Calculated properties

We ran r2SCAN+SOC on BeSiBi2 (No. 122) and found that its formation energy per atom is 0.33 eV per atom.
When PtCaN (No. 131) is calculated with optB86b-vdW, the formation energy per atom is -0.83 eV per atom.
We ran PET-OMAD-S (machine-learned potential) on TaZnRhAl (F-43m) and found that its formation energy per atom is -0.36 eV per atom.
When Al5Pt4Rh (No. 83) is calculated with TM, the formation energy per atom is -0.92 eV per atom.
We ran GGA-PBEsol on CsRb3H4Po4 (Imm2) and found that its formation energy per atom is -0.48 eV per atom.
We ran HSE on Mg3ZnN (Pm-3m) (remark: doubtful: it includes the strain energy of another functional's geometry) and found that its formation energy per atom is -0.29 eV per atom.
We ran GGA-PBEsol on SnMgBr6 (No. 148) and found that its formation energy per atom is -1.04 eV per atom.
When Au2Ag3Ca (No. 44) is calculated with PET-OMAD-S (machine-learned potential), the formation energy per atom is -0.30 eV per atom.
When Ba4SiGeTe8 (No. 6) is calculated with PET-OMat-S (machine-learned potential), the formation energy per atom is -1.05 eV per atom.
We ran GGA-PBEsol on Ti2NAs (No. 194) and found that its formation energy per atom is -1.44 eV per atom.
We ran MACE-MPA-0 (machine-learned potential) on Ag4PdCa (No. 216) and found that its formation energy per atom is -0.20 eV per atom.
We ran LDA on GeBi2Te4 (R-3m) and found that its formation energy per atom is -0.16 eV per atom. Experiment gives GeBi2Te4 (R-3m) a formation enthalpy of -149.8 kJ/mol, or -0.2218 eV/atom (298 K, EMF).
When Al4GeAs2Se (I-42m) is calculated with HSE, the formation energy per atom is -0.53 eV per atom.
When GaAuMgSr (No. 160) is calculated with r²SCAN, the formation energy per atom is -0.48 eV per atom.
When NbAuAl (P63/mmc) is calculated with WC, the formation energy per atom is -0.32 eV per atom.
When AgPS (No. 62) is calculated with optB88-vdW (remark: doubtful: it includes the strain energy of another functional's geometry), the formation energy per atom is -0.17 eV per atom.